## wurtzite aluminum nitride, Pd-for-Al substitution (Pd_Al), charge -1, spin 1, about Cs symmetry, nucleus: Al with 4 N at 1.89 to 1.91 Å, 4.94 Å from the atom with the most spin
r²SCAN on HSE06 geometries results
e²qQ/h of ²⁷Al: 1.40 MHz
local spin population from Voronoi analysis: 0.005 electrons

## alpha-alumina in No. 167, Hf-vacancy pair (Hf_Al–V_Al), charge -1, spin 1/2, about C1 symmetry, nucleus: Al with 6 O at 1.88 to 1.94 Å, part of the defect, 3.66 Å from the atom with the most spin
DD-PBE0 on HSE06 geometries results
e²qQ/h of ²⁷Al: 4.06 MHz
local spin population from Voronoi analysis: 0.000 electrons